Calculated properties

Compound; Space group; Functional; Result
Ti4CoIr; P4/mmm; r²SCAN; bulk modulus 164 GPa
Ba5Ge2Si; I4/mcm; r²SCAN; "permittivity at 633 nm (ε1) 6.0; permittivity at 633 nm (ε2) 15"